First-principles data

| formula | space group | case | theory | result |
|---|---|---|---|---|
| Sc3As2Se | No. 71 | (105) face | r2SCAN | WF 3.43 eV |
| MgKAs | No. 129 | (001) face | r2SCAN+rVV10 | VBM depth below vacuum 2.14 eV |
| RbBiSe2 | R-3m | - | r2SCAN+rVV10 | cell volume per atom 31.6 Å3/atom |
| Cd5Bi3O12 | No. 189 | (11-20) face | r2SCAN | surface formation energy 0.77 J m-2 |